At the DFT (r2SCAN) level, ordered ZnS0.75Se0.25 (P3m1, No. 156) (under biaxial strain of +1.5% in the (11-20) plane, other dimensions fixed) shows a calculated lowest direct bandgap of 2.038 eV. At the DFT (r2SCAN) level, Fe3CrAg4O8 (C2/m, No. 12) shows a largest single-site spin moment (m_max) of 4.080 μ_B. According to DFT-PBEsol, ordered Hf0.5Zr0.5N (P-6m2, No. 187) (remark: without LO-TO splitting) has a highest-frequency Γ mode without LO–TO splitting of 656 cm^-1. At the WC level, RuCoPd2Si8 (P4mm) (+1.5% biaxial strain in the (001) plane) shows a calculated bandgap of 0.00 eV.